Task: estimate the PBE result for hexagonal CdMg [No. 187].
Answer: crystal density 5.125 g/cm3, average distance from each atom to its closest neighbor 3.046 angstrom, lattice constant a 3.271 angstrom, lattice parameter c 4.781 angstrom and mean bond length between the Mg site and its 12 nearest neighbours 3.159 angstrom

Task: estimate the rigid-ion Morse (force field) result for orthorhombic GeSiO4 [No. 65] (under uniaxial strain of +3% in the [100] direction).
Answer: cell volume per atom 9.0 Å3/atom

Q: What does PBEsol give for monoclinic HfTiSiGe [No. 6] (-2% biaxial strain parallel to (001))?
A: The lattice constant a is 5.066 angstrom, the lattice constant b is 3.604 angstrom, the lattice parameter c is 7.380 angstrom, the crystal density is 8.563 g/cm3, the average distance from each atom to its closest neighbor is 2.514 angstrom and the shortest bond length from Hf to its first coordination sphere is 2.582 angstrom.

Task: estimate the LDA result for rhombohedral KLiBi2O6 [No. 160].
Answer: average DOS within approximately ±0.2 eV of the Fermi level 1.066 states/eV per atom

Q: What does PBE give for Pb2SeSO6 [Pm]?
A: The electron effective mass is 0.51 m0.

Q: What does PBE+D3(BJ) give for TiReS2Se2 [Pm] (+1% biaxial strain in the (001) plane)?
A: The lattice constant a is 5.888 angstrom, the lattice constant b is 3.206 angstrom, the lattice parameter c is 12.14 angstrom, the crystal density is 6.612 g/cm3, the average distance from each atom to its closest neighbor is 2.438 angstrom and the shortest bond length from Ti to its first coordination sphere is 2.388 angstrom.

Task: estimate the LDA result for tetragonal CeLaTa2Se2 [No. 99] (at the lattice parameters of CeLaTa2Te2).
Answer: magnetization M 0.00 Bohr magnetons per atom

Q: What does r2SCAN give for 3C-GeC (under uniaxial strain of +1.2% in the [111] direction)?
A: The elastic strain energy is 2.372 meV atom⁻¹ and the longitudinal stress in uniaxial tension (+) or compression (−) is 5.274 GPa.

Q: What does r2SCAN+rVV10 give for monoclinic Zr4S2SeTe5 [No. 6] (remark: doubtful: the gap is so narrow that the bands may be crossed or inverted)?
A: The calculated minimum direct energy gap is 0.190 eV.

Q: What does HSE03 give for HfTiS4 [P-3m1] (+2.4% uniaxial strain along [0001], other dimensions held)?
A: The calculated minimum direct energy gap is 1.138 eV.

Experimentally, SrCl2 (Fm-3m) has a Poisson's ratio of 0.328 (fluorite, 300 K, Hill average from single-crystal constants, resonance), a longitudinal speed of sound of 4.284 km/s (fluorite, single crystal, 298 K, isotropic Hill average from single-crystal elastic constants, Brillouin scattering), a transverse speed of sound of 2.168 km/s (fluorite, 300 K, isotropic Hill average from single-crystal constants, pulse ultrasonic elastic constants) and a Debye temperature of 235.7 K (fluorite, 300 K, from elastic constants, from Hill average velocities, pulse ultrasonic elastic constants).
Task: estimate the PBEsol result for fluorite-type SrCl2 [No. 225].
Answer: ν (Hill average) 0.328, vL (polycrystal) 4.267 km/s, vt (polycrystal) 2.161 km/s and Debye temperature derived from elastic moduli 238.8 K

Q: What does r2SCAN give for a two-dimensional crystal of Ge3BiSb5Te12?
A: The formation energy per atom is -0.10 eV per atom.